Calculations on the reaction Ru(C2H5)Cp(CO)2* → RuCp(CO)2* + C2H5* on Ru(10-15) precovered with 8.9 O per nm² (slab area 1.69 × 10⁻¹⁴ cm² per cell) with harmonic transition-state theory on optB88-vdW//rev-vdW-DF2 (remark: the same calculation in rev-vdW-DF2 missed its lab check on clean surfaces' barriers; the layer has a lower arrangement that the search missed; the program warned about an electronic state; the layer rearranges into a higher form than its reference, and a lower one may exist; the search may have missed a lower arrangement of the layer; may be too fast, as any rise to the separated fragments isn't counted) yield a log10 γ (reaction probability per gas-phase collision with the surface, no blocking by the layer, 300 °C) of 0.0.

With harmonic transition-state theory on optB88-vdW//rev-vdW-DF2, we obtain for the reaction Ir(MeCp)(cod)* → Ir(cyclo[CCH2CH2CHCHCH2CH2CH])(MeCp)* + H* on Ir(111) precovered with 3.7 NH per nm² (1.61 nm² cell, cod: 1,5-cyclooctadiene) (remark: the same calculation in rev-vdW-DF2 missed its lab check on clean surfaces' barriers; the layer has a lower arrangement that the search missed; the search may have missed a lower arrangement of the layer; any barrier to entering the layer is left out; may be too fast, as any rise to the separated fragments isn't counted) a log10 γ (reaction probability per gas-phase collision with the surface, no blocking by the layer, 300 °C) of -3.1.

With harmonic transition-state theory on rev-vdW-DF2, we obtain for HCOOH* dissociation into HCOO* + H* on the Rh(211) surface at an acac coverage of 1.7 nm⁻² (1.78 nm² cell, acac: acetylacetonate) (remark: this method missed its lab check on clean surfaces' barriers; any barrier to entering the layer is left out) a log10 γ (reaction probability per gas-phase collision with the surface, no blocking by the layer, 300 °C) of 0.0.

Calculations on NH3* dissociation to NH2* and H* on the PhEt-covered Mo(321) surface (1.2 PhEt/nm²) (1.67 nm² cell, PhEt: ethylbenzene) with harmonic transition-state theory on RPBE//rev-vdW-DF2 (remark: any barrier to entering the layer is left out) yield a log10 γ (reaction probability per gas-phase collision with the surface, no blocking by the layer, 300 °C) of -4.2.

With harmonic transition-state theory on rev-vdW-DF2, we obtain for the reaction Co(iPr-amd)2* → Co(iPr-amd)* + iPr-amd* on Si-terminated CoSi2(111) precovered with 5.4 Cl per nm² (1.49 nm² cell, iPr-amd: N,N'-diisopropylacetamidinate) (remark: this method missed its lab check on clean surfaces' barriers; a lower path may have been missed; may be too fast, as any rise to the separated fragments isn't counted) a log10 γ (reaction probability per gas-phase collision with the surface, no blocking by the layer, 300 °C) of -10.2.

With harmonic transition-state theory on r2SCAN+rVV10//rev-vdW-DF2, we obtain for bond cleavage in SiH2I2* giving SiHI2* + H* on Si-terminated C54-TiSi2(111) after preadsorption of 8.8 Br atoms nm⁻² (slab area 1.36 × 10⁻¹⁴ cm² per cell) (remark: the same calculation in rev-vdW-DF2 missed its lab check on clean surfaces' barriers; the layer has a lower arrangement that the search missed; the barrier may be too high, as the path starts above the reactants' lowest state; the surface itself rearranges; counts from the reactant's rearranged layer; the top may be too high, as its layer is in a higher form than the reactant's; the search may have missed a lower arrangement of the layer; may include a further rebuilding of the surface; the layer is metastable) a log10 γ (reaction probability per gas-phase collision with the surface, no blocking by the layer, 300 °C) of -19.7.